According to DFT-r2SCAN, a Ga atom (bonded to 4 O; 3.33 Å from the defect) at interstitial H (charge -1; as a hydroxyl; nearest metals Zn at 2.4 Å, Zn at 2.5 Å, Zn at 2.6 Å, In at 3.1 Å and Ga at 3.3 Å) in reduced-density amorphous InGaZnO₄ (ρ = 5.24 g cm⁻³) (remark: such values missed their lab check; a learned potential made the glass; metals trap two of the electrons, and in HSE06 such forms are almost never as stable as charge +1; includes a lasting rearrangement of the glass; the sign means little, as η is near 1) has a C_Q(⁷¹Ga) of -14.2 MHz and a quadrupole asymmetry parameter η of 0.98.